Computed values

| formula | case | theory | remark | change in adsorption energy relative to the clean surface (positive = weaker binding) [eV] |
|---|---|---|---|---|
| Ir(MeCp)(cod) adsorbed on Ir(111) precovered with 0.6 (MeCp) per nm² | 1.61 nm² cell, cod: 1,5-cyclooctadiene | RPBE//rev-vdW-DF2 | the same calculation in rev-vdW-DF2 missed its lab check on clean surfaces; it binds differently on the clean surface | 0.06 |
| adsorbed MoOCl4 on Mo(110) with preadsorbed CH3 at 7.1 per nm² | supercell area of 1.12 nm² | rev-vdW-DF2 | this method missed its lab check on clean surfaces; the layer rearranges into a higher form than its reference, and a lower one may exist; an adsorbed state may be short-lived; it may split as it lands | 3.03 |
| Rh(cod)Cp adsorbed on Rh(111) precovered with 3.8 NH per nm² | 1.57 nm² cell, cod: 1,5-cyclooctadiene | r²SCAN+rVV10//rev-vdW-DF2 | the same calculation in rev-vdW-DF2 missed its lab check on clean surfaces; the slab's lower magnetic state isn't used; it binds differently on the clean surface | 0.70 |
| NH2 adsorbed on Ru(0001) precovered with 1.3 (EtCp) per nm² | 1.59 nm² cell | RPBE//rev-vdW-DF2 | the same calculation in rev-vdW-DF2 missed its lab check on clean surfaces; the clean surface's cell may differ in width | -0.11 |